Simulation summary

When a surface Ru atom (bonded to 9 Ru, and to C of the adsorbate; level with the adsorbate-free surface's top heavy atom) beside intact adsorbed ZrCp(NMe2)3 on bare Ru(0001) (coverage 0.99 per nm²) is calculated with r²SCAN ΔSCF on r²SCAN+rVV10 geometries (remark: its lab check passed, but had no case like this; partly dissociated, with a bond stretched by over 18%), the binding energy of the Ru 3d5/2 photoemission line (zero at the Fermi level, calibrated using one measured line) is 279.57 eV, the Ru 3d5/2 binding energy shift relative to the substrate peak is -0.43 eV, the Ru 3d5/2 CLS in the initial-state approximation, relative to the substrate peak is -0.35 eV and the final-state contribution to the Ru 3d5/2 core-level shift relative to the substrate peak is -0.08 eV.